When MgY₃N (Pm3̄m) (ε_biax = -1.5% in the (001) plane) is calculated with HSE06 hybrid DFT (remark: without LO-TO splitting), the maximum zone-center phonon frequency (no LO-TO splitting) is 340 cm-1.
When ordered Sr₀.₅Ca₀.₅I₂ (P2/m) (+2% biaxial (100) strain at constant perpendicular cell length) is calculated with r2SCAN+D3(BJ) (remark: without LO-TO splitting), the maximum zone-center phonon frequency (no LO-TO splitting) is 185 cm-1.